Calculated properties

formula & symmetry & case & functional & remark & result \\
\hline
monoclinic TaPt₂SSe₅ & Cm, #8 & - & BEEF-vdW & - & density of states within about 0.4 eV of the Fermi level 0.457 states/eV per atom \\
cubic Ba₂YSnO₆ & Fm3̄m, #225 & S substitutional on O, 1 of 18 replaced & LDA & - & density of states within about 0.4 eV of the Fermi level 0.439 states/eV per atom \\
hexagonal CaY₂Ag₆ & P6/mmm, #191 & - & OFR2 & - & density of states within about 0.4 eV of the Fermi level 0.593 states/eV per atom \\
rhombohedral PtTe & R3̄m, #166 & P substitutional on Te, 1 of 26 replaced & rVV10 & - & density of states within about 0.4 eV of the Fermi level 0.486 states/eV per atom \\
orthorhombic Ca₂Zn₃Ga₄Sn & C222, #21 & - & r2SCAN+SOC & - & density of states within about 0.4 eV of the Fermi level 0.223 states/eV per atom \\
tetragonal Ca₂Rh₃AlSi₄ & P4̄m2, #115 & neutral Si-site vacancy (site 1 of 3), periodic cell with 30 atoms & r2SCAN & - & density of states within about 0.4 eV of the Fermi level 0.469 states/eV per atom \\
orthorhombic Sc₈As₂SeS₅ & Immm, #71 & - & PBEsol & - & density of states within about 0.4 eV of the Fermi level 0.469 states/eV per atom; energy of mixing from Sc4AsSe3 and Sc4AsS3 in the Cmmm structure 9.128 meV/atom \\
tetragonal Y₅PdAl₄ & P4/mmm, #123 & neutral C interstitial, periodic cell with 40 atoms & HISS & - & density of states within about 0.4 eV of the Fermi level 0.344 states/eV per atom \\
D019 WIr3 & P63/mmc & Zr substituting for W, 1 in 6 & HSE06 & - & density of states within about 0.4 eV of the Fermi level 0.378 states/eV per atom \\
orthorhombic Ca₆As₃O₂ & Fmmm, #69 & Ge substitutional on As (8-fold site), 1 of 9 replaced & HISS & - & density of states within about 0.4 eV of the Fermi level 0.405 states/eV per atom \\
rhombohedral Sr₂Pt₆BP & R3̄m, #166 & - & HSE06 & - & density of states within about 0.4 eV of the Fermi level 0.280 states/eV per atom \\
cubic Mg₄Pt₄ZnIn₃ & P4̄3m, #215 & - & vdW-DF-cx & - & density of states within about 0.4 eV of the Fermi level 0.414 states/eV per atom \\
Ti3Ge & Pm-3n & - & r2SCAN+SOC & - & density of states within about 0.4 eV of the Fermi level 1.333 states/eV per atom \\
tetragonal La₂Pd₃CuAl₄ & P4̄m2, #115 & neutral Al on the Pd site (4-fold site), periodic cell with 30 atoms & r2SCAN & - & density of states within about 0.4 eV of the Fermi level 0.631 states/eV per atom \\
trigonal Sc₃AgZn₈ & P3m1, #156 & - & vdW-DF2 & - & density of states within about 0.4 eV of the Fermi level 0.661 states/eV per atom \\
trigonal HfTiBr₆ & P3̄1m, #162 & - & LDA & - & density of states within about 0.4 eV of the Fermi level 0.612 states/eV per atom; spin polarisation near the Fermi level 30.78 % \\
Hf6CuZn5 & C2/m & Au substituting for Zn (site 1 of 3), 1 in 10 & PBEsol & - & density of states within about 0.4 eV of the Fermi level 0.671 states/eV per atom \\
trigonal BaCaPt₂Ga₂ & P3̄m1, #164 & - & AM05 & - & density of states within about 0.4 eV of the Fermi level 0.592 states/eV per atom \\
tetragonal PtNi₄ & I4/m, #87 & neutral Pt-site vacancy, periodic cell with 30 atoms & HSE12 & doubtful: the cells may be in different spin or electronic states, so their differences needn't come from the stated change & density of states within about 0.4 eV of the Fermi level 0.241 states/eV per atom; spin polarisation near the Fermi level -19.95 %; net spin moment of the cell 23.34 μB; largest spin moment on one atom 1.010 μB \\
monoclinic Zr₄FeNiAs₂ & Pm, #6 & - & HSE06 & - & density of states within about 0.4 eV of the Fermi level 0.557 states/eV per atom \\
trigonal Zr₂Pt₃Se₁₀ & P3̄m1, #164 & neutral Zr-site vacancy, periodic cell with 45 atoms & r2SCAN & - & density of states within about 0.4 eV of the Fermi level 0.297 states/eV per atom \\
trigonal YCu₃P₂ & P3̄m1, #164 & Zn substitutional on Cu (7-fold site), doped with 16.7% zinc & PBEsol & - & density of states within about 0.4 eV of the Fermi level 0.238 states/eV per atom \\
trigonal SrPt₂Si & P3₂12, #153 & Ca substitutional on Sr, 1 of 9 replaced & HSE06 & - & density of states within about 0.4 eV of the Fermi level 0.301 states/eV per atom \\
tetragonal Ni₃O₄ & I4₁/amd, #141 & B substitutional on O, 1 of 16 replaced & optPBE-vdW & doubtful & density of states within about 0.4 eV of the Fermi level 0.500 states/eV per atom; spin polarisation near the Fermi level 65.94 %; net spin moment of the cell 3 μB; largest spin moment on one atom 1.264 μB \\